{"formula": "TiN(111), with a full layer of F in the places of the next N", "case": "recoil ejection of F from the surface, kick along the outward normal to the F atom, which has 3 F-Ti bonds to the surface and lies 0.02 Å below the highest atom, 0.93 nm² cell at 0 K, one trajectory after a recoil of 7.286 eV", "xc": "r2SCAN molecular dynamics", "attractive force drawing F back to the surface after 6.41 fs [eV/Å]": 2.98, "attractive force drawing F back to the surface after 13.59 fs [eV/Å]": 2.91, "attractive force drawing F back to the surface after 20.55 fs [eV/Å]": 2.33, "attractive force drawing F back to the surface after 30.39 fs [eV/Å]": 1.64, "attractive force drawing F back to the surface after 42.17 fs [eV/Å]": 0.92, "attractive force drawing F back to the surface after 53.34 fs [eV/Å]": 0.54}